## Y3C2 in R-3m, external pressure of 1.5 GPa
mBEEF results
DOS near EF (about ±0.2 eV): 0.273 states/eV per atom

## NbRe2S4Se2 in P3m1
LAK results
remark: doubtful: it includes the strain energy of another functional's geometry
formation energy per atom: -0.49 eV atom⁻¹